Calculated properties

LaFe<sub>2</sub>Ge (P6<sub>3</sub>/mmc) by r2SCAN meta-GGA → polycrystalline transverse sound velocity 2.320 km/s, Debye characteristic temperature from elastic data 285.6 K
Rb2YBiS4 (P2/m) by r2SCAN meta-GGA → polycrystalline transverse sound velocity 2.458 km/s, Debye characteristic temperature from elastic data 267.1 K